Computed values

We ran ωB97M-V/SMD//B3LYP-D4 with no outer waters on the neutral complex [Cd(CH₂N₅)(OH)(H₂O)₄] in water (distorted octahedral, singlet, ligand bound by 1 ring N; ligand, in any protonation state: 5-aminotetrazolate) and found that its Cd IAO atomic charge is 1.53 e, its intrinsic atomic orbital charge on the 5-aminotetrazolate ligand is -0.80 e, its average net charge per water ligand from IAO population analysis is 0.02 e, its sum of IAO atomic charges over the OH ligand is -0.82 e and its IAO charge on the most positive H is 0.426 e.